W2Mo, film, in (101) orientation,, approx. thickness: 12 Å, orientation: {310} (parent cubic basis), substitution: Ta for outermost W by HSE06 → density of states within about 0.2 eV of the Fermi energy 0.418 states/eV per atom
Ta6VMo5C2N6 (P4mm), middle pair by PBEsol → density of states within about 0.4 eV of the Fermi energy 0.454 states/eV per atom, pair binding energy (negative = bound) -0.104 eV
Sb2Te5, sheet by r2SCAN → calculated largest energy gap near the Fermi level 0.921 eV, calculated energy separation between the highest filled and lowest empty states 0.921 eV
CsK2Cl3 (Immm), (010) surface, 13.1 Å film by HSE06 → E_vac − E_VBM 6.88 eV
MgPd6Ag5 (010) surface (Cmmm, #65), film 18.0 angstroms in thickness by EAM (force field) → specific surface energy 1.32 J/m²
PtPd6Ag2 (C2/m), (100) surface, 12.4 Å film by r2SCAN → specific surface energy 1.54 J/m²
Zr2S (P-3m1, #164) by r²SCAN+D3(BJ) → density of states within about 0.4 eV of the Fermi energy 0.430 states/eV per atom
Ca2VO4, film, in (010) orientation,, ~14 Å thick, indexed on the ordered crystal's axes by HSE12s → max. atomic spin moment m_s 0.869 Bohr magnetons
pentaniobium trisilicide (Fmmm, #69) by HSE06 → density of states within about 0.4 eV of the Fermi energy 0.320 states/eV per atom
SrAu3 (R-3m, #166) by PBEsol → density of states within about 0.2 eV of the Fermi energy 0.338 states/eV per atom, ⟨v_F⟩ 8.099 10⁵ m/s, arithmetic mean of the Voigt and Reuss shear moduli 21.53 GPa, polycrystalline Young's modulus (Hill) 57.82 GPa, elastic stiffness c11 136.8 GPa, elastic stiffness c12 76.72 GPa
Zn3S2Se (Pm, #6), point defect Vac_Zn^{×} (site 6 of 6), pure-element reservoirs, 24-atom supercell by r2SCAN → energy of formation 4.24 eV
Ir4CuAl5 (P4/mmm, #123) by r²SCAN+D3(BJ) → volume 13.1 A^3/atom